Simulation summary

Compound & Symmetry & System & Method & Remark & ⁹¹Zr isotropic hyperfine coupling constant [MHz] \\
\hline
HfZrO$_{4}$ (hafnium zirconate) & Pc, No. 7 & Al–Si defect pair (AlZr–SiHf), polar orthorhombic phase, Hf and Zr in alternate (001) planes, charge 0, spin 1/2, about C1 symmetry, nucleus: Zr with 7 O at 2.03 to 2.33 Å, 3.58 Å from the atom with the most spin & DD-PBE0 on HSE06 geometries & a lower, rearranged state exists; the isotropic part is numerically unsure by about 3 MHz; the isotropic part lacks core polarization & 2.85 \\
m-zirconium(IV) oxide & - & C–Ta defect pair (CO–TaZr), charge 0, spin 1/2, on the O site with 4 Zr at a mean 2.21 Å, about C1 symmetry, nucleus: Zr with 6 O at 2.04 to 2.29 Å and 1 C at 2.35 Å, 2.35 Å from the atom with the most spin & DD-PBE0 on HSE06 geometries & hardly checked against measurements for such a metal; this charge is never the stable one; the isotropic part is numerically unsure by about 3 MHz; the isotropic part lacks core polarization & -58.6 \\